| formula | case | theory | remark | smallest-magnitude principal value of the ¹³C hyperfine tensor [MHz] | ¹³C hyperfine principal value A2 (intermediate in magnitude) [MHz] | A(¹³C) principal value (largest in magnitude) [MHz] | core-polarization correction to the ¹³C Fermi-contact hyperfine coupling [MHz] |
|---|---|---|---|---|---|---|---|
| diamond (C) | Sn–B defect pair (SnC–BC), charge 0, spin 1/2, about C3v symmetry, nucleus: C with 4 C at 1.52 to 1.55 Å, 2.21 Å from the atom with the most spin, mean of 3 alike | hybrid DFT (HSE06) | - | 31.5 | 31.6 | 47.6 | -4.60 |
| zinc blende CSi | Pt atom occupying a Si lattice site (PtSi), 3C polytype, charge 0, spin 1, about Cs symmetry, nucleus: C with 4 Si at 1.88 to 1.89 Å, 4.78 Å from the atom with the most spin, mean of 4 alike | hybrid DFT (HSE06) | the ground state is unsure | 8.53 | 8.58 | 13.0 | -1.35 |